First-principles data

| Crystal | Case | Method | Remark | Result |
|---|---|---|---|---|
| the hcp Ru(0001) / fcc Rh(111) junction | listed from the bottom up, strained by up to 0.3%, each crystal's close-packed rows turned from the last one's by 22° | r2SCAN | an idealized interface | bottom Ru net Bader charge per unit interface area 1.4 e/nm²; net Bader charge of the upper Rh normalised to interface area -1.4 e/nm² |
| ~5 Å melt-quenched TaN barrier between hcp Ru(0001) contacts | lowest-energy of 3 small samples, layers listed bottom to top, close-packed rows parallel | r2SCAN | a learned potential made the glass | bottom Ru net Bader charge per unit interface area -3.0 e/nm²; TaN net Bader charge per unit interface area 6.2 e/nm²; net Bader charge of the upper Ru normalised to interface area -3.2 e/nm² |